[PBE0-D3(BJ)/SMD//B3LYP-D4] oxidation by H2O2(aq) combined with H3O⁺ of the germanium-silicon bond in the Ge(SiH3)(OH)2-SiH3 cluster used to model SiGe, 3 further explicit waters, etchant at 1 mol/L, its parts already together, multistep oxidation (remark: this method missed its lab check): Gibbs energy of the reactant complex relative to the separated reactants (25 °C) = -3.0 kJ/mol, Gibbs energy of the first intermediate relative to the separated reactants (with the bond whole, 25 °C) = 63.9 kJ/mol, Gibbs energy of the second transition state relative to the separated reactants (Ge-Si breaks, 25 °C) = 84.0 kJ/mol, Gibbs energy of the second intermediate relative to the separated reactants (with the bond broken and nothing in its place, 25 °C) = 13.6 kJ/mol, Gibbs energy of the third transition state relative to the separated reactants (Ge-O forms, O-O breaks and 2 H transfers, 25 °C) = 58.1 kJ/mol, Gibbs energy of the product complex relative to the separated reactants (25 °C) = -438.5 kJ/mol
[LC-ωPBE-D3(BJ)/SMD//B3LYP-D4] aqueous cleavage of the Si-F bond of Si(OSiH3)3-F (a cluster model of fluorinated SiO2) by NH3, 3 further explicit waters, etchant at 1 mol/L, associative path (remark: this method missed its lab check): Gibbs energy of the reactant complex relative to the separated reactants (25 °C) = 36.1 kJ/mol, Gibbs energy of the first transition state relative to the separated reactants (Si-N forms, 25 °C) = 58.2 kJ/mol, Gibbs energy of the intermediate relative to the separated reactants (adduct, 25 °C) = 26.7 kJ/mol, Gibbs energy of the second transition state relative to the separated reactants (Si-F breaks, 25 °C) = 89.2 kJ/mol, Gibbs energy of the product complex relative to the separated reactants (25 °C) = 60.1 kJ/mol
[ωB97M-V/C-PCM//B3LYP-D4] reaction of the F⁻ anion with Si(OH)F2–OSiH3 (model compound for SiO2) that cleaves the Si–O linkage in water, 2 further explicit waters, etchant at 1 mol/L, associative path (remark: this method missed its lab check): Gibbs energy of the reactant complex relative to the separated reactants (25 °C) = -4.8 kJ/mol, Gibbs energy of the first transition state relative to the separated reactants (Si-F forms, 25 °C) = 4.3 kJ/mol, Gibbs energy of the first intermediate relative to the separated reactants (adduct, 25 °C) = -32.8 kJ/mol, Gibbs energy of the second intermediate relative to the separated reactants (adduct, 25 °C) = -2.6 kJ/mol, Gibbs energy of the third transition state relative to the separated reactants (Si-O breaks and 2 H transfers, 25 °C) = 45.5 kJ/mol, Gibbs energy of the product complex relative to the separated reactants (25 °C) = -27.1 kJ/mol
[ωB97M-V/C-PCM//B3LYP-D4] the aqueous cleavage of the Sn-N bond of Sn(OH)3-NHSn(OH)3 (a cluster model of the oxidised surface of a nitride of Sn) by F⁻, 3 further explicit waters, etchant at 1 mol/L, a path on which the metal first binds the new group (remark: this method missed its lab check; includes the metal's uptake of water; the metal may hold too few waters; forms with a further bridge, which can be much lower, were left out): Gibbs energy of the reactant complex relative to the separated reactants (25 °C) = -104.4 kJ/mol, Gibbs energy of the first transition state relative to the separated reactants (Sn-F forms, 25 °C) = -90.2 kJ/mol, Gibbs energy of the intermediate relative to the separated reactants (with the bond whole and a new group other than water on the metal, 25 °C) = -143.8 kJ/mol, Gibbs energy of the second transition state relative to the separated reactants (Sn-N breaks, 25 °C) = -75.5 kJ/mol, Gibbs energy of the product complex relative to the separated reactants (25 °C) = -139.6 kJ/mol
[ωB97M-V/SMD//B3LYP-D4] H3O⁺-assisted Si–C bond cleavage by HF in the low-k organosilicate cluster model Si(OSiH3)3-CH3 in aqueous solution, 3 further explicit waters, etchant at 1 mol/L, its parts already together, associative path (remark: this method missed its lab check): Gibbs energy of the reactant complex relative to the separated reactants (25 °C) = 35.8 kJ/mol, Gibbs energy of the first transition state relative to the separated reactants (Si-F forms and H transfer, 25 °C) = 89.6 kJ/mol, Gibbs energy of the intermediate relative to the separated reactants (adduct, 25 °C) = 79.9 kJ/mol, Gibbs energy of the second transition state relative to the separated reactants (Si-C breaks and H transfer, 25 °C) = 174.1 kJ/mol, Gibbs energy of the product complex relative to the separated reactants (25 °C) = -76.2 kJ/mol
[PBE0-D3(BJ)/SMD//B3LYP-D4] reaction in water in which the HO2⁻ anion oxidizes the Ge–H bond of the Ge cluster model GeH2(GeH3)-H, 3 further explicit waters, etchant at 1 mol/L, one-step oxidation (remark: this method missed its lab check): Gibbs energy of the reactant complex relative to the separated reactants (25 °C) = 19.5 kJ/mol, Gibbs energy of the transition state relative to the separated reactants (Ge-O forms, H-O forms, Ge-H breaks and O-O breaks, 25 °C) = 113.8 kJ/mol, Gibbs energy of the product complex relative to the separated reactants (25 °C) = -335.3 kJ/mol
[PBE0-D3(BJ)/SMD//B3LYP-D4] reaction of the SiGe oxide model cluster Ge(OH)3-OSi(OH)3 with HF and H3O⁺ in water that breaks the Ge–O bond, 3 further explicit waters, etchant at 1 mol/L, its parts already together, associative path (remark: this method missed its lab check): Gibbs energy of the reactant complex relative to the separated reactants (25 °C) = 17.9 kJ/mol, Gibbs energy of the first transition state relative to the separated reactants (Ge-F forms and H transfer, 25 °C) = 32.0 kJ/mol, Gibbs energy of the first intermediate relative to the separated reactants (adduct, 25 °C) = 20.8 kJ/mol, Gibbs energy of the second transition state relative to the separated reactants (H transfer, 25 °C) = 23.4 kJ/mol, Gibbs energy of the second intermediate relative to the separated reactants (adduct, 25 °C) = 20.3 kJ/mol, Gibbs energy of the third transition state relative to the separated reactants (Ge-O breaks, 25 °C) = 24.6 kJ/mol
[PBE0-D3(BJ)/SMD//B3LYP-D4] reaction of F⁻ with the Si(SiH3)3–Cl cluster model of halogen-etched Si that breaks the Si–Cl bond in water, 3 further explicit waters, etchant at 1 mol/L, associative path (remark: this method missed its lab check): Gibbs energy of the reactant complex relative to the separated reactants (25 °C) = 35.8 kJ/mol, Gibbs energy of the intermediate relative to the separated reactants (adduct, 25 °C) = -12.2 kJ/mol, Gibbs energy of the product complex relative to the separated reactants (25 °C) = -24.1 kJ/mol
[r2SCAN-D4/SMD//B3LYP-D4] splitting of SiF3-OAs(OH)2 (model cluster for arsenic-doped oxide) at its Si–O bond with H3PO4 as the etchant in aqueous medium, 3 further explicit waters, etchant at 1 mol/L, associative path (remark: this method missed its lab check): Gibbs energy of the reactant complex relative to the separated reactants (25 °C) = 5.7 kJ/mol, Gibbs energy of the first transition state relative to the separated reactants (Si-O forms, 25 °C) = 20.2 kJ/mol, Gibbs energy of the first intermediate relative to the separated reactants (adduct, 25 °C) = 7.2 kJ/mol, Gibbs energy of the second transition state relative to the separated reactants (Si-O forms, 25 °C) = 31.2 kJ/mol, Gibbs energy of the second intermediate relative to the separated reactants (adduct, 25 °C) = 18.8 kJ/mol, Gibbs energy of the third intermediate relative to the separated reactants (adduct, 25 °C) = 15.0 kJ/mol
[LC-ωPBE-D3(BJ)/SMD//B3LYP-D4] Si–O bond cleavage in the silicon oxynitride cluster model Si(NH2)3-OSiH3 by OH⁻ in aqueous solution, 3 further explicit waters, etchant at 1 mol/L, associative path (remark: this method missed its lab check): Gibbs energy of the reactant complex relative to the separated reactants (25 °C) = 34.9 kJ/mol, Gibbs energy of the first transition state relative to the separated reactants (Si-O forms and H transfer, 25 °C) = 72.1 kJ/mol, Gibbs energy of the intermediate relative to the separated reactants (adduct, 25 °C) = 26.1 kJ/mol, Gibbs energy of the second transition state relative to the separated reactants (Si-O breaks, 25 °C) = 52.6 kJ/mol, Gibbs energy of the product complex relative to the separated reactants (25 °C) = -6.1 kJ/mol
[ωB97M-V/SMD//B3LYP-D4] the aqueous cleavage of the Si-N bond of Si(OH)3-N(SiH3)2 (a cluster model of silicon nitride) by NH2OH (by its O), 3 further explicit waters, etchant at 1 mol/L, associative path (remark: this method missed its lab check): Gibbs energy of the reactant complex relative to the separated reactants (25 °C) = 13.4 kJ/mol, Gibbs energy of the first transition state relative to the separated reactants (Si-O forms, 25 °C) = 46.8 kJ/mol, Gibbs energy of the first intermediate relative to the separated reactants (adduct, 25 °C) = 42.7 kJ/mol, Gibbs energy of the second transition state relative to the separated reactants (H transfer, 25 °C) = 83.1 kJ/mol, Gibbs energy of the second intermediate relative to the separated reactants (adduct, 25 °C) = 55.2 kJ/mol, Gibbs energy of the product complex relative to the separated reactants (25 °C) = -0.4 kJ/mol
[ωB97M-V/C-PCM//B3LYP-D4] Si(NH2)2F-N(SiH3)2 + H3O⁺ acid hydrolysis reaction in water (Si–N cleavage, silicon nitride cluster model), 3 further explicit waters, etchant at 1 mol/L, associative path (remark: this method missed its lab check): Gibbs energy of the reactant complex relative to the separated reactants (25 °C) = 7.9 kJ/mol, Gibbs energy of the first transition state relative to the separated reactants (Si-O forms, 25 °C) = 16.9 kJ/mol, Gibbs energy of the first intermediate relative to the separated reactants (adduct, 25 °C) = -4.8 kJ/mol, Gibbs energy of the second transition state relative to the separated reactants (H transfer, 25 °C) = 8.3 kJ/mol, Gibbs energy of the second intermediate relative to the separated reactants (adduct, 25 °C) = 10.6 kJ/mol, Gibbs energy of the third intermediate relative to the separated reactants (adduct, 25 °C) = -61.3 kJ/mol
[PBE0-D3(BJ)/SMD//B3LYP-D4] Si–Si scission by F⁻(aq) at Si(OH)2-Si in a Si(100) cluster model (edge site, H-terminated Si10 cage), 3 further explicit waters, etchant at 1 mol/L, associative path (remark: this method missed its lab check): Gibbs energy of the reactant complex relative to the separated reactants (25 °C) = 7.5 kJ/mol, Gibbs energy of the first transition state relative to the separated reactants (Si-F forms, 25 °C) = 41.2 kJ/mol, Gibbs energy of the first intermediate relative to the separated reactants (adduct, 25 °C) = 30.2 kJ/mol, Gibbs energy of the second transition state relative to the separated reactants (Si-Si breaks, 25 °C) = 33.1 kJ/mol, Gibbs energy of the second intermediate relative to the separated reactants (with the bond broken and a new group on the center, 25 °C) = 11.2 kJ/mol, Gibbs energy of the third transition state relative to the separated reactants (H transfer, 25 °C) = 21.9 kJ/mol
[LC-ωPBE-D3(BJ)/SMD//B3LYP-D4] H3O⁺-assisted Si–O bond cleavage by HF in the low-k organosilicate cluster model Si(CH3)3-OH in aqueous solution, 3 further explicit waters, etchant at 1 mol/L, its parts already together, direct path with no adduct (remark: this method missed its lab check): Gibbs energy of the reactant complex relative to the separated reactants (25 °C) = 22.7 kJ/mol, Gibbs energy of the transition state relative to the separated reactants (Si-F forms, Si-O breaks and 3 H transfers, 25 °C) = 59.6 kJ/mol, Gibbs energy of the product complex relative to the separated reactants (25 °C) = -6.3 kJ/mol
[PBE0-D3(BJ)/SMD//B3LYP-D4] aqueous cleavage of the Si-N bond of Si(OSi(OH)3)(OH)2-NHSiH3 (a cluster model of nitride with silica on it) by OH⁻, 3 further explicit waters, etchant at 1 mol/L, associative path (remark: this method missed its lab check): Gibbs energy of the reactant complex relative to the separated reactants (25 °C) = -31.2 kJ/mol, Gibbs energy of the first transition state relative to the separated reactants (Si-O forms and H transfer, 25 °C) = 22.2 kJ/mol, Gibbs energy of the first intermediate relative to the separated reactants (adduct, 25 °C) = 4.3 kJ/mol, Gibbs energy of the second transition state relative to the separated reactants (H transfer, 25 °C) = 28.8 kJ/mol, Gibbs energy of the second intermediate relative to the separated reactants (adduct, 25 °C) = 3.4 kJ/mol, Gibbs energy of the product complex relative to the separated reactants (25 °C) = -54.0 kJ/mol
[PBE0-D3(BJ)/SMD//B3LYP-D4] aqueous cleavage of the Si-N bond of Si(NH2)2(OH)-NHSiH3 (a cluster model of silicon nitride) by acetic acid, 3 further explicit waters, etchant at 1 mol/L, associative path (remark: this method missed its lab check): Gibbs energy of the reactant complex relative to the separated reactants (25 °C) = -3.7 kJ/mol, Gibbs energy of the first transition state relative to the separated reactants (Si-O forms, 25 °C) = 37.5 kJ/mol, Gibbs energy of the first intermediate relative to the separated reactants (adduct, 25 °C) = 4.8 kJ/mol, Gibbs energy of the second transition state relative to the separated reactants (H transfer, 25 °C) = 12.9 kJ/mol, Gibbs energy of the second intermediate relative to the separated reactants (adduct, 25 °C) = -11.1 kJ/mol, Gibbs energy of the third intermediate relative to the separated reactants (adduct, 25 °C) = -44.8 kJ/mol
[r2SCAN-D4/SMD//B3LYP-D4] the aqueous cleavage of the Si-Si bond of Si(OH)3-SiH3 (a cluster model of silicon) by F⁻, 4 further explicit waters, etchant at 1 mol/L, associative path (remark: this method missed its lab check): Gibbs energy of the reactant complex relative to the separated reactants (25 °C) = 0.7 kJ/mol, Gibbs energy of the first transition state relative to the separated reactants (Si-F forms, 25 °C) = 37.3 kJ/mol, Gibbs energy of the first intermediate relative to the separated reactants (adduct, 25 °C) = 19.5 kJ/mol, Gibbs energy of the second transition state relative to the separated reactants (Si-Si breaks, 25 °C) = 40.8 kJ/mol, Gibbs energy of the second intermediate relative to the separated reactants (with the bond broken and a new group on the center, 25 °C) = 7.4 kJ/mol, Gibbs energy of the third transition state relative to the separated reactants (H transfer, 25 °C) = 3.3 kJ/mol
[PBE0-D3(BJ)/SMD//B3LYP-D4] aqueous cleavage of the Si-N bond of SiH3-NHSiH3 (a cluster model of hydrogen-rich nitride or polysilazane) by F⁻, 3 further explicit waters, etchant at 1 mol/L, associative path (remark: this method missed its lab check): Gibbs energy of the reactant complex relative to the separated reactants (25 °C) = 22.1 kJ/mol, Gibbs energy of the first transition state relative to the separated reactants (Si-F forms, 25 °C) = 46.2 kJ/mol, Gibbs energy of the first intermediate relative to the separated reactants (adduct, 25 °C) = 42.9 kJ/mol, Gibbs energy of the second transition state relative to the separated reactants (H transfer, 25 °C) = 58.8 kJ/mol, Gibbs energy of the second intermediate relative to the separated reactants (adduct, 25 °C) = 49.6 kJ/mol, Gibbs energy of the product complex relative to the separated reactants (25 °C) = 16.8 kJ/mol
[r2SCAN-D4/SMD//B3LYP-D4] Si-H scission by F⁻ (aq., SiH(SiH3)2-H cluster for Si), 2 further explicit waters, etchant at 1 mol/L, associative path (remark: this method missed its lab check): Gibbs energy of the reactant complex relative to the separated reactants (25 °C) = 26.7 kJ/mol, Gibbs energy of the first transition state relative to the separated reactants (Si-F forms, 25 °C) = 49.8 kJ/mol, Gibbs energy of the intermediate relative to the separated reactants (adduct, 25 °C) = 40.4 kJ/mol, Gibbs energy of the second transition state relative to the separated reactants (Si-H breaks and H transfer, 25 °C) = 97.3 kJ/mol, Gibbs energy of the product complex relative to the separated reactants (25 °C) = -15.0 kJ/mol
[r2SCAN-D4/SMD//B3LYP-D4] the aqueous cleavage of the Ga-P bond of Ga(OH)2(H2O)-PH2 (a cluster model of GaP) by water, no further explicit waters, etchant at 1 mol/L, hydrolysis (remark: this method missed its lab check; includes the metal's uptake of water; the metal may hold too few waters): Gibbs energy of the reactant complex relative to the separated reactants (25 °C) = -2.0 kJ/mol, Gibbs energy of the first transition state relative to the separated reactants (2 H transfers, 25 °C) = 62.3 kJ/mol, Gibbs energy of the intermediate relative to the separated reactants (with the bond whole and no new group other than water on the metal, 25 °C) = 9.8 kJ/mol, Gibbs energy of the product complex relative to the separated reactants (25 °C) = 4.6 kJ/mol
[ωB97M-V/SMD//B3LYP-D4] the aqueous cleavage of the Si-N bond of Si(NH2)3-NHSiF3 (a cluster model of silicon nitride) by H3PO4, 3 further explicit waters, etchant at 1 mol/L, associative path (remark: this method missed its lab check): Gibbs energy of the reactant complex relative to the separated reactants (25 °C) = -1.3 kJ/mol, Gibbs energy of the first transition state relative to the separated reactants (Si-O forms, 25 °C) = 22.1 kJ/mol, Gibbs energy of the first intermediate relative to the separated reactants (adduct, 25 °C) = 21.6 kJ/mol, Gibbs energy of the second transition state relative to the separated reactants (3 H transfers, 25 °C) = 21.7 kJ/mol, Gibbs energy of the second intermediate relative to the separated reactants (adduct, 25 °C) = -40.5 kJ/mol, Gibbs energy of the third transition state relative to the separated reactants (H transfer, 25 °C) = 22.1 kJ/mol
[LC-ωPBE-D3(BJ)/SMD//B3LYP-D4] aqueous-phase Y–O bond scission by HF + H3O⁺ in the Y2O3 model cluster Y(OH)2(H2O)-OY(OH)2(H2O), 3 further explicit waters, etchant at 1 mol/L, its parts already together, a path on which the metal first binds the new group (remark: this method missed its lab check; includes the metal's uptake of water; the metal may hold too few waters; forms with a further bridge, which can be much lower, were left out): Gibbs energy of the reactant complex relative to the separated reactants (25 °C) = -175.3 kJ/mol, Gibbs energy of the first transition state relative to the separated reactants (Y-F forms, 25 °C) = -153.4 kJ/mol, Gibbs energy of the first intermediate relative to the separated reactants (with the bond whole and a new group other than water on the metal, 25 °C) = -186.6 kJ/mol, Gibbs energy of the second transition state relative to the separated reactants (2 H transfers, 25 °C) = -161.8 kJ/mol, Gibbs energy of the second intermediate relative to the separated reactants (with the bond whole and a new group other than water on the metal, 25 °C) = -160.3 kJ/mol, Gibbs energy of the product complex relative to the separated reactants (25 °C) = -153.9 kJ/mol
[ωB97M-V/SMD//B3LYP-D4] aqueous oxidation of the Si-Si bond of Si(SiH3)(PH2)(OH)-SiH3 (a cluster model of silicon with phosphorus) by H2O2, 3 further explicit waters, etchant at 1 mol/L, multistep oxidation (remark: this method missed its lab check): Gibbs energy of the reactant complex relative to the separated reactants (25 °C) = 26.9 kJ/mol, Gibbs energy of the first transition state relative to the separated reactants (Si-O forms and 2 H transfers, 25 °C) = 110.3 kJ/mol, Gibbs energy of the intermediate relative to the separated reactants (adduct, 25 °C) = 78.4 kJ/mol, Gibbs energy of the second transition state relative to the separated reactants (Si-O forms, Si-Si breaks, O-O breaks and 2 H transfers, 25 °C) = 91.8 kJ/mol, Gibbs energy of the product complex relative to the separated reactants (25 °C) = -509.4 kJ/mol
[ωB97M-V/C-PCM//B3LYP-D4] the aqueous cleavage of the Si-O bond of Si(OH)2-O in the ring Si(OH)2O(Si(OH)2O) (a cluster model of strained SiO2) by water, 3 further explicit waters, in pure water, associative path (remark: this method missed its lab check): Gibbs energy of the reactant complex relative to the separated reactants (25 °C) = -4.6 kJ/mol, Gibbs energy of the first transition state relative to the separated reactants (Si-O forms, 25 °C) = 10.4 kJ/mol, Gibbs energy of the first intermediate relative to the separated reactants (adduct, 25 °C) = 11.1 kJ/mol, Gibbs energy of the second intermediate relative to the separated reactants (adduct, 25 °C) = 15.8 kJ/mol, Gibbs energy of the product complex relative to the separated reactants (25 °C) = -85.5 kJ/mol
[LC-ωPBE-D3(BJ)/SMD//B3LYP-D4] Si–H bond scission by OH⁻(aq) in the SiGe model cluster Si(GeH3)(OH)2–H, 3 further explicit waters, etchant at 1 mol/L, associative path (remark: this method missed its lab check): Gibbs energy of the reactant complex relative to the separated reactants (25 °C) = -4.0 kJ/mol, Gibbs energy of the first transition state relative to the separated reactants (Si-O forms, 25 °C) = 45.7 kJ/mol, Gibbs energy of the intermediate relative to the separated reactants (adduct, 25 °C) = 17.2 kJ/mol, Gibbs energy of the second transition state relative to the separated reactants (Si-H breaks and H transfer, 25 °C) = 44.0 kJ/mol, Gibbs energy of the product complex relative to the separated reactants (25 °C) = -91.6 kJ/mol
[r2SCAN-D4/SMD//B3LYP-D4] the aqueous cleavage of the Ge-O bond of GeCl3-OGeH3 (a cluster model of GeO2) by water, 3 further explicit waters, in pure water, associative path (remark: this method missed its lab check): Gibbs energy of the reactant complex relative to the separated reactants (25 °C) = 26.3 kJ/mol, Gibbs energy of the first intermediate relative to the separated reactants (adduct, 25 °C) = 16.5 kJ/mol, Gibbs energy of the second transition state relative to the separated reactants (H transfer, 25 °C) = 19.9 kJ/mol, Gibbs energy of the second intermediate relative to the separated reactants (adduct, 25 °C) = 16.4 kJ/mol, Gibbs energy of the third intermediate relative to the separated reactants (adduct, 25 °C) = 21.3 kJ/mol, Gibbs energy of the product complex relative to the separated reactants (25 °C) = 19.8 kJ/mol
[PBE0-D3(BJ)/SMD//B3LYP-D4] the aqueous oxidation of the Ge-Si bond of Ge(SiH3)(OH)2-SiH3 (a cluster model of SiGe) by H2O2 with F⁻, 3 further explicit waters, etchant at 1 mol/L, its parts already together, multistep oxidation (remark: this method missed its lab check): Gibbs energy of the reactant complex relative to the separated reactants (25 °C) = 10.0 kJ/mol, Gibbs energy of the first intermediate relative to the separated reactants (with the bond whole, 25 °C) = 6.7 kJ/mol, Gibbs energy of the second transition state relative to the separated reactants (Si-O forms, Ge-Si breaks and H transfer, 25 °C) = 48.3 kJ/mol, Gibbs energy of the second intermediate relative to the separated reactants (with the bond broken and nothing in its place, 25 °C) = 16.6 kJ/mol, Gibbs energy of the third transition state relative to the separated reactants (Si-F breaks, 25 °C) = 67.1 kJ/mol, Gibbs energy of the third intermediate relative to the separated reactants (with the bond broken and nothing in its place, 25 °C) = 42.3 kJ/mol
[ωB97M-V/SMD//B3LYP-D4] aqueous Si-Ge scission with HF2⁻ as the etching species (SiH2(OH)-Ge(GeH3)3 cluster for SiGe), 3 further explicit waters, etchant at 1 mol/L, associative path (remark: this method missed its lab check): Gibbs energy of the reactant complex relative to the separated reactants (25 °C) = 20.7 kJ/mol, Gibbs energy of the first transition state relative to the separated reactants (Si-F forms and 2 H transfers, 25 °C) = 50.9 kJ/mol, Gibbs energy of the first intermediate relative to the separated reactants (adduct, 25 °C) = 30.4 kJ/mol, Gibbs energy of the second intermediate relative to the separated reactants (with the bond broken and a new group on the center, 25 °C) = 6.3 kJ/mol, Gibbs energy of the third transition state relative to the separated reactants (H transfer, 25 °C) = 10.3 kJ/mol, Gibbs energy of the product complex relative to the separated reactants (25 °C) = -84.3 kJ/mol
[LC-ωPBE-D3(BJ)/SMD//B3LYP-D4] oxidation by aqueous H2O2 of the Si–Si bond in silicon modeled as a Si(SiH3)(OH)F–SiH3 cluster, 3 further explicit waters, etchant at 1 mol/L, multistep oxidation (remark: this method missed its lab check): Gibbs energy of the reactant complex relative to the separated reactants (25 °C) = 22.1 kJ/mol, Gibbs energy of the intermediate relative to the separated reactants (adduct, 25 °C) = 57.7 kJ/mol, Gibbs energy of the second transition state relative to the separated reactants (Si-O forms, Si-Si breaks, O-O breaks and H transfer, 25 °C) = 112.8 kJ/mol, Gibbs energy of the product complex relative to the separated reactants (25 °C) = -520.8 kJ/mol
[ωB97M-V/C-PCM//B3LYP-D4] the aqueous cleavage of the Ge-Si bond of GeH2(SiH3)-SiH3 (a cluster model of SiGe) by OH⁻, 3 further explicit waters, etchant at 1 mol/L, direct path with no adduct (remark: this method missed its lab check): Gibbs energy of the reactant complex relative to the separated reactants (25 °C) = 43.5 kJ/mol, Gibbs energy of the intermediate relative to the separated reactants (with the bond broken and a new group on the center, 25 °C) = 101.5 kJ/mol, Gibbs energy of the second transition state relative to the separated reactants (H transfer, 25 °C) = 114.1 kJ/mol, Gibbs energy of the product complex relative to the separated reactants (25 °C) = 30.2 kJ/mol
[ωB97M-V/SMD//B3LYP-D4] rupture of the Si–N bond of Si(NH2)2(OH)-NHSiH3 (a model cluster for silicon nitride) by a water molecule with the aid of ethane-1,2-diamine in aqueous solution, 3 further explicit waters, etchant at 1 mol/L, associative path (remark: this method missed its lab check): Gibbs energy of the reactant complex relative to the separated reactants (25 °C) = 16.8 kJ/mol, Gibbs energy of the first transition state relative to the separated reactants (Si-O forms and H transfer, 25 °C) = 53.8 kJ/mol, Gibbs energy of the first intermediate relative to the separated reactants (adduct, 25 °C) = 43.8 kJ/mol, Gibbs energy of the second transition state relative to the separated reactants (H transfer, 25 °C) = 65.7 kJ/mol, Gibbs energy of the second intermediate relative to the separated reactants (adduct, 25 °C) = 1.0 kJ/mol, Gibbs energy of the third transition state relative to the separated reactants (2 H transfers, 25 °C) = 53.6 kJ/mol
[DLPNO-CCSD(T)/CBS//B3LYP-D4 plus ωB97M-V/SMD solvation] the aqueous cleavage of the Si-O bond of SiF3-OB(OH)2 (a cluster model of borosilicate glass) by water, 3 further explicit waters, in pure water, associative path (remark: this method missed its lab check): Gibbs energy of the reactant complex relative to the separated reactants (25 °C) = 13.4 kJ/mol, Gibbs energy of the first transition state relative to the separated reactants (Si-O forms, 25 °C) = 34.8 kJ/mol, Gibbs energy of the first intermediate relative to the separated reactants (adduct, 25 °C) = 15.2 kJ/mol, Gibbs energy of the second intermediate relative to the separated reactants (adduct, 25 °C) = 17.2 kJ/mol, Gibbs energy of the third transition state relative to the separated reactants (H transfer, 25 °C) = 31.2 kJ/mol, Gibbs energy of the third intermediate relative to the separated reactants (adduct, 25 °C) = 24.3 kJ/mol